DFT results

bare W(110), reaction MoOCl4 → MoOCl3* + Cl* at a full inhibitor layer of acetylacetone (enol) (bound by Hacac → C5H7O2* + ½ H2; 2.7 per nm²), less one molecule per cell,, 1.48 nm² cell, gas at 10 Pa | transition-state theory on rev-vdW-DF2//r²SCAN+rVV10 (remark: not checked against measurements; other bonds change too; the product can fall back, so it assumes a further step that takes 1 s; with estimated vibrations) | log10 of the site-normalized net reaction rate in s⁻¹ at 250 °C, with competing channels neglected: 1.6 | log10 of the site-normalized net reaction rate in s⁻¹ at 400 °C, with competing channels neglected: 1.3 | log10 of the site-normalized net reaction rate in s⁻¹ at 550 °C, with competing channels neglected: 1.0
Cu2O(100) with 5.6 bridging OH/nm² (model of native copper oxide), reaction HfCl4 → HfCl3* + Cl* at a full inhibitor layer of acetylacetone (enol) (bound by Hacac + OH* → C5H7O2* + H2O; 2.8 per nm²), A = 1.43 nm², P = 10 Pa | transition-state theory on HSE06-D3(BJ)//r²SCAN+rVV10 (remark: not checked against measurements; from a constrained structure, not a true saddle; in the adsorbed product the ligand only bridges to the surface; the product can fall back, so it assumes a further step that takes 1 s; the top may be a constrained point on the way into the layer; with estimated vibrations) | log10 of the site-normalized net reaction rate in s⁻¹ at 150 °C, with competing channels neglected: -3.4 | log10 of the site-normalized net reaction rate in s⁻¹ at 250 °C, with competing channels neglected: -5.2 | log10 of the site-normalized net reaction rate in s⁻¹ at 350 °C, with competing channels neglected: -6.3
clean (0001) surface of ruthenium, reaction Hf(NMe2)4 → C8H23HfN4* + H* (by C-H scission; Hf(NMe2)4 = tetrakis(dimethylamido)hafnium) at a full inhibitor layer of (dimethylamino)trimethylsilane (bound by SiMe3(NMe2) → SiC5H14N* + ½ H2; 1.9 per nm²), less one molecule per cell,, A = 1.57 nm², P = 10 Pa | transition-state theory on optB88-vdW//r²SCAN+rVV10 (remark: not checked against measurements; an unconfirmed saddle; the inhibitors move aside, over an unknown barrier; with estimated vibrations) | log10 of the site-normalized net reaction rate in s⁻¹ at 150 °C, with competing channels neglected: 4.1 | log10 of the site-normalized net reaction rate in s⁻¹ at 250 °C, with competing channels neglected: 4.1 | log10 of the site-normalized net reaction rate in s⁻¹ at 350 °C, with competing channels neglected: 4.0
amorphous HfO2 surface bearing 6.7 OH groups per nm², reaction O-H* + MoO2Cl2 → O-MoO2Cl* + HCl at a full inhibitor layer of 3-hexyne (bound by hexyne + H* → C6H11*; 2.5 per nm²), A = 1.19 nm², P = 10 Pa | transition-state theory on r²SCAN+rVV10 (remark: not checked against measurements; an unconfirmed saddle; one patch of a glass that a learned potential made; with estimated vibrations) | log10 of the site-normalized net reaction rate in s⁻¹ at 250 °C, with competing channels neglected: -2.9 | log10 of the site-normalized net reaction rate in s⁻¹ at 400 °C, with competing channels neglected: -2.5 | log10 of the site-normalized net reaction rate in s⁻¹ at 550 °C, with competing channels neglected: -2.1
amorphous Al2O3 surface bearing 7.2 OH groups per nm², reaction [C2H5S]* + MoCl5 → Cl* + [C2H5S]MoCl4 at a full inhibitor layer of ethanethiol (bound by EtSH + OH* → C2H5S* + H2O; 4.5 per nm²), A = 1.11 nm², P = 10 Pa | transition-state theory on optB88-vdW//r²SCAN+rVV10 (remark: not checked against measurements; from a constrained structure, not a true saddle; one patch of a glass that a learned potential made; the slab has a lower form; with estimated vibrations) | log10 of the site-normalized net reaction rate in s⁻¹ at 250 °C, with competing channels neglected: 4.1 | log10 of the site-normalized net reaction rate in s⁻¹ at 400 °C, with competing channels neglected: 3.6 | log10 of the site-normalized net reaction rate in s⁻¹ at 550 °C, with competing channels neglected: 2.6
bare Mo(110), reaction Hf(NMe2)4 → C8H23HfN4* + H* (by C-H scission; Hf(NMe2)4 = tetrakis(dimethylamido)hafnium) at a full inhibitor layer of trimethoxy(propyl)silane (bound by Si(nPr)(OMe)3 → SiC5H13O2* + CH2O* + ½ H2; 2.0 per nm²), less one molecule per cell,, 1.54 nm² cell, gas at 10 Pa | transition-state theory on rev-vdW-DF2//r²SCAN+rVV10 (remark: not checked against measurements; assumes that the H is carried off; with estimated vibrations) | log10 of the site-normalized net reaction rate in s⁻¹ at 150 °C, with competing channels neglected: -1.0 | log10 of the site-normalized net reaction rate in s⁻¹ at 250 °C, with competing channels neglected: -2.0 | log10 of the site-normalized net reaction rate in s⁻¹ at 350 °C, with competing channels neglected: -2.6
wurtzite CoO(0001) with 5.7 bridging OH per nm² (a model of cobalt's native oxide), reaction BuPO3H2 → O2P(OH)Bu* + H* (by O-H scission; BuPO3H2 = butylphosphonic acid), 1.40 nm² cell, gas at 10 Pa | transition-state theory on HSE06-D3(BJ)//r²SCAN+rVV10 (remark: r2SCAN+rVV10 missed its lab check on sticking probabilities; an upper limit; no saddle was found) | log10 of the site-normalized net reaction rate in s⁻¹ at 150 °C, with competing channels neglected: 4.3 | log10 of the site-normalized net reaction rate in s⁻¹ at 250 °C, with competing channels neglected: 4.3 | log10 of the site-normalized net reaction rate in s⁻¹ at 350 °C, with competing channels neglected: 4.3 | log10 of the site-normalized net reaction rate in s⁻¹ at 450 °C, with competing channels neglected: 4.1
amorphous SiO2 surface bearing 4.1 OH groups per nm², reaction [C5H9O2]* + MoCl5 → Cl* + [C5H9O2]MoCl4 at a full inhibitor layer of pivalic acid (bound by tBuCOOH + OH* → C5H9O2* + H2O; 2.8 per nm²), less one molecule per cell,, A = 1.45 nm², P = 10 Pa | transition-state theory on HSE06-D3(BJ)//r²SCAN+rVV10 (remark: not checked against measurements; a higher saddle may lie on the way; an unconfirmed saddle; one patch of a glass that a learned potential made; the slab has a lower form; with estimated vibrations) | log10 of the site-normalized net reaction rate in s⁻¹ at 250 °C, with competing channels neglected: -13.2 | log10 of the site-normalized net reaction rate in s⁻¹ at 400 °C, with competing channels neglected: -10.4 | log10 of the site-normalized net reaction rate in s⁻¹ at 550 °C, with competing channels neglected: -8.5
amorphous MoO3 with 4.1 OH per nm² (a model of molybdenum's native oxide), reaction [C4H9S]* + MoCl5 → Cl* + [C4H9S]MoCl4 at a full inhibitor layer of butanethiol (bound by BuSH + OH* → C4H9S* + H2O; 4.1 per nm²), 1.46 nm² cell, gas at 10 Pa | transition-state theory on r²SCAN+rVV10 (remark: not checked against measurements; a lower path may exist; from a constrained structure, not a true saddle; one patch of a glass that a learned potential made; with estimated vibrations) | log10 of the site-normalized net reaction rate in s⁻¹ at 250 °C, with competing channels neglected: -7.3 | log10 of the site-normalized net reaction rate in s⁻¹ at 400 °C, with competing channels neglected: -5.8 | log10 of the site-normalized net reaction rate in s⁻¹ at 550 °C, with competing channels neglected: -4.8
a-Si3N4 with 4.3 NH2/nm² and 4.3 NH/nm², reaction N-H* + Ru(dmpd)2 → N-Ru(dmpd)* + Hdmpd (Ru(dmpd)2 = bis(2,4-dimethylpentadienyl)ruthenium) at a full inhibitor layer of acetic acid (bound by AcOH + NH2* → C2H3O2* + NH3; 4.3 per nm²), less one molecule per cell,, A = 1.16 nm², P = 10 Pa | transition-state theory on ωB97M-V//r²SCAN+rVV10 (remark: not checked against measurements; a spectator ligand has slipped on or left its metal; its edge-sharing tetrahedra may be unusually reactive; one patch of a glass that a learned potential made; the slab has a lower form; with estimated vibrations) | log10 of the site-normalized net reaction rate in s⁻¹ at 150 °C, with competing channels neglected: -29.4 | log10 of the site-normalized net reaction rate in s⁻¹ at 250 °C, with competing channels neglected: -24.2 | log10 of the site-normalized net reaction rate in s⁻¹ at 350 °C, with competing channels neglected: -20.6
amorphous Si2N2O functionalized with NH2 at 1.7/nm², OH at 3.4/nm² and NH at 3.4/nm², reaction O-H* + Si2H6 → O-SiH3* + SiH4, A = 1.18 nm², P = 10 Pa | transition-state theory on optB88-vdW//r²SCAN+rVV10 (remark: r2SCAN+rVV10 missed its lab check on sticking probabilities; its edge-sharing tetrahedra may be unusually reactive; one patch of a glass that a learned potential made; the slab has a lower form; with estimated vibrations) | log10 of the site-normalized net reaction rate in s⁻¹ at 150 °C, with competing channels neglected: -13.2 | log10 of the site-normalized net reaction rate in s⁻¹ at 250 °C, with competing channels neglected: -10.7 | log10 of the site-normalized net reaction rate in s⁻¹ at 350 °C, with competing channels neglected: -8.9 | log10 of the site-normalized net reaction rate in s⁻¹ at 450 °C, with competing channels neglected: -7.6
W native oxide, modeled as a-WO3 with 4.1 OH/nm², reaction Hf(OtBu)4 → Hf(OtBu)3* + OtBu* (Hf(OtBu)4 = tetrakis(tert-butoxo)hafnium), A = 1.46 nm², P = 10 Pa | transition-state theory on rev-vdW-DF2//r²SCAN+rVV10 (remark: this method missed its lab check on sticking probabilities; a higher saddle may lie on the way; one patch of a glass that a learned potential made; the product can fall back, so it assumes a further step that takes 1 s; with estimated vibrations) | log10 of the site-normalized net reaction rate in s⁻¹ at 150 °C, with competing channels neglected: -3.5 | log10 of the site-normalized net reaction rate in s⁻¹ at 250 °C, with competing channels neglected: -6.4 | log10 of the site-normalized net reaction rate in s⁻¹ at 350 °C, with competing channels neglected: -8.4 | log10 of the site-normalized net reaction rate in s⁻¹ at 450 °C, with competing channels neglected: -9.8
H-terminated Si0.5Ge0.5(100)-(2×1) (one H per dimer atom), reaction Si-H* + SiMe3(NMe2) → Si-NMe2* + SiHMe3 (SiMe3(NMe2) = (dimethylamino)trimethylsilane), A = 1.22 nm², P = 10 Pa | transition-state theory on HSE06-D3(BJ)//r²SCAN+rVV10 (remark: r2SCAN+rVV10 missed its lab check on sticking probabilities; one random arrangement of the alloy; with estimated vibrations) | log10 of the site-normalized net reaction rate in s⁻¹ at 150 °C, with competing channels neglected: -11.8 | log10 of the site-normalized net reaction rate in s⁻¹ at 250 °C, with competing channels neglected: -9.9 | log10 of the site-normalized net reaction rate in s⁻¹ at 350 °C, with competing channels neglected: -8.6 | log10 of the site-normalized net reaction rate in s⁻¹ at 450 °C, with competing channels neglected: -7.6
clean (111) surface of copper, reaction Hf(NEtMe)4 → C12H31HfN4* + H* (by C-H scission; Hf(NEtMe)4 = tetrakis(ethylmethylamido)hafnium) at a full inhibitor layer of butylphosphonic acid (bound by BuPO3H2 → PC4H10O3* + ½ H2; 5.4 per nm²), A = 1.48 nm², P = 10 Pa | transition-state theory on rev-vdW-DF2//r²SCAN+rVV10 (remark: not checked against measurements; a surface atom is drawn up, over an unknown barrier; from a constrained structure, not a true saddle; the final products' energy is unknown; with estimated vibrations) | log10 of the site-normalized net reaction rate in s⁻¹ at 150 °C, with competing channels neglected: -42.5 | log10 of the site-normalized net reaction rate in s⁻¹ at 250 °C, with competing channels neglected: -35.2 | log10 of the site-normalized net reaction rate in s⁻¹ at 350 °C, with competing channels neglected: -30.2
pristine TiN(100), reaction [C2H3O2]* + Ru(chd)(CO)3 → [C2H3O2]Ru(chd)(CO)2* + CO (Ru(chd)(CO)3 = tricarbonyl(1,3-cyclohexadiene)ruthenium) at a full inhibitor layer of acetic acid (bound by AcOH → C2H3O2* + ½ H2; 5.6 per nm²), A = 1.78 nm², P = 10 Pa | transition-state theory on rev-vdW-DF2//r²SCAN+rVV10 (remark: not checked against measurements; from a constrained structure, not a true saddle; its electronic state is in doubt; the final products' energy is unknown; with estimated vibrations) | log10 of the site-normalized net reaction rate in s⁻¹ at 150 °C, with competing channels neglected: -50.3 | log10 of the site-normalized net reaction rate in s⁻¹ at 250 °C, with competing channels neglected: -41.2 | log10 of the site-normalized net reaction rate in s⁻¹ at 350 °C, with competing channels neglected: -35.0
clean (0001) surface of cobalt, reaction [C6H5N]H* + MoO2Cl2 → [C6H5N]MoO2Cl* + HCl at a full inhibitor layer of aniline (bound by aniline → C6H6N* + ½ H2; 2.0 per nm²), A = 1.47 nm², P = 10 Pa | transition-state theory on r²SCAN+rVV10 (remark: not checked against measurements; from a constrained structure, not a true saddle; the separated products may be too high; with estimated vibrations) | log10 of the site-normalized net reaction rate in s⁻¹ at 250 °C, with competing channels neglected: 3.1 | log10 of the site-normalized net reaction rate in s⁻¹ at 400 °C, with competing channels neglected: 4.1 | log10 of the site-normalized net reaction rate in s⁻¹ at 550 °C, with competing channels neglected: 4.0
amorphous TiO2 surface bearing 4.1 OH groups per nm², reaction O-H* + Hf(NMe2)4 → O-Hf(NMe2)3* + HNMe2 (Hf(NMe2)4 = tetrakis(dimethylamido)hafnium) at a full inhibitor layer of trimethoxy(propyl)silane (bound by Si(nPr)(OMe)3 + H* → SiC5H13O2* + CH4O; 2.0 per nm²), A = 1.46 nm², P = 10 Pa | transition-state theory on optB88-vdW//r²SCAN+rVV10 (remark: not checked against measurements; from a constrained structure, not a true saddle; one patch of a glass that a learned potential made; other bonds change too; the top may be a constrained point on the way into the layer; with estimated vibrations) | log10 of the site-normalized net reaction rate in s⁻¹ at 150 °C, with competing channels neglected: 0.2 | log10 of the site-normalized net reaction rate in s⁻¹ at 250 °C, with competing channels neglected: -1.0 | log10 of the site-normalized net reaction rate in s⁻¹ at 350 °C, with competing channels neglected: -1.8